Calculated properties

At the r2SCAN+rVV10 level, Pr2USe5 in Pnma, #62 shows a largest local spin moment inside an atomic sphere, neglecting 4f moments of 1.95 μB, an avg. spin splitting (VBM − 1 eV to VBM) of 0.009 eV, an avg. spin splitting (CBM to CBM + 1 eV) of 0.006 eV and an energy of the most stable non-altermagnetic spin configuration with respect to the most stable altermagnetic one of 0.3 meV per magnetic atom.
At the r²SCAN level, TbMn6Ge6 in P6/mmm, #191 shows a largest local spin moment inside an atomic sphere, neglecting 4f moments of 2.46 μB and an energy of the most stable non-altermagnetic spin configuration with respect to the most stable altermagnetic one of -168 meV per magnetic atom.